Simulation summary

[ΔSCF r2SCAN with Berry-phase dipoles] NV (charge state −1, side C ×3) in zinc-blende SiC under an applied strain of (−2, −2, +1)%: Stark dipole Δμ_z = -0.467 D
[ΔSCF r2SCAN with Berry-phase dipoles] NV⁻ in diamond at (−0.28, −0.28, +0.14)% strain: Stark dipole Δμ_z = 2.23 D